Calculated properties

formula & system & method & average length of the In–C bonds [Å] & min. intermol. H-H dist. [Å] & minimum intermolecular C–H distance [Å] & minimum intermolecular Si–H distance [Å] & min. intermol. In-In dist. [Å] \\
\hline
solid In(CH2SiMe3)3 (CH2SiMe3 has SMILES C[Si](C)(C)[CH2-]) & molecular crystal in the P-1 structure, primitive cell of 2 formula units & rev-vdW-DF2 & 2.208 & 2.13 & 2.87 & 3.50 & 3.40 \\